Within CCSD(T)//ωB97X-D3(BJ), the gas-phase dissociative electron attachment e⁻ + SiMe(OH)2 → Si(OH)2 + CH3⁻ (remark: not checked against measurements) is found to have a 0 K thermochemical threshold energy of 1.62 eV.
Within PBE0-D3(BJ)//ωB97X-D3(BJ), the gas-phase dissociative ionization e⁻ + HfCp2(OMe)2 → HfCp2(OMe) + OCH3⁺ (rearranged) + 2 e⁻ (remark: not checked against measurements) is found to have a 0 K thermochemical threshold energy of 11.44 eV.